formula; symmetry; theory; computed monolayer bandgap Eg [eV]
Hf3Se2; I4/mmm; r2SCAN+rVV10; 0.00
Ba-Au-Zn compound Ba₆Au₂Zn; No. 69; r2SCAN+rVV10; 0.00